Calculated properties

compound & case & theory & r(C-Zr) at the TS, bond formed [angstrom] & r(Si-F) at the TS, bond formed [angstrom] & silicon-carbon distance in the transition-state geometry, for the bond that breaks [angstrom] & fluorine-zirconium distance in the transition-state geometry, for the bond that breaks [angstrom] & lower-bound estimate of the imaginary harmonic frequency at the transition state [cm^-1] \\
\hline
β-ZrF4(-111) & ligand transfer F* + Si(CH3)4 → CH3* + SiF(CH3)3, which hands CH3 to a top Zr atom (originally bonded to 6 F), 1.80 nm² cell & r²SCAN+rVV10 & 2.36 & 1.96 & 2.34 & 2.06 & 217 \\